GGA-PBEsol predicts that Pb2HfRuO6 in I4/m has a volume of 12.9 Å³/atom.